Calculated properties

Compound & Symmetry & Functional & Remark & Result \\
\hline
rhombohedral NaTaO$_3$ (sodium metatantalate) & R3c & r2SCAN & doubtful & lattice thermal conductivity across the c axis at 300 K 3.778 W/(m K) \\
full-Heusler AuBa$_2$Sb & - & evGW0@r2SCAN & - & computed smallest direct gap 1.531 eV \\
TiNb4 & R-3m & LDA & - & density of states within about 0.2 eV of the Fermi level 1.520 states/eV per atom \\
rhombohedral CuSn$_2$Sb (copper tin antimonide) & R$\bar{3}$m & PBEsol & - & density of states within about 0.2 eV of the Fermi level 0.480 states/eV per atom; mean Fermi velocity 9.407 10⁵ m/s; Drude plasma energy (mean over directions) 8.385 eV; Drude plasma energy (along c) 9.405 eV; resistivity times mean free path, ρλ (mean over directions) 8.156 10⁻¹⁶ Ω m²; resistivity times mean free path, ρλ (in the basal plane) 9.224 10⁻¹⁶ Ω m² \\